Simulation summary

[DFT (r2SCAN)] Sr2Bi in I4/mmm: net spin moment = 0.00 Bohr magnetons per atom
[r2SCANh] Ca16TiSn15O48 in P-1: mean atomic volume = 12.2 Å³ per atom
[DFT (r2SCAN)] Ca2TiPt7P3 in I-4m2: net spin moment = 0.00 Bohr magnetons per atom
[DFT (r2SCAN)] CaF2-type PtAl2(110): workfunction = 4.58 eV